DFT results

gaseous Ru(NH2)2Cl2(CO)2 was studied in PBE0-D3(BJ)//ωB97X-D3(BJ), where its relative energy of the triplet state (singlet taken as zero) equals 40.6 kJ mol⁻¹.
Within PW6B95-D3(BJ)//ωB97X-D3(BJ), gaseous RhH(O)(CO)3 (remark: a species has a lower, rearranged form) is found to have a relative energy of the triplet state (singlet taken as zero) of 44.9 kJ mol⁻¹.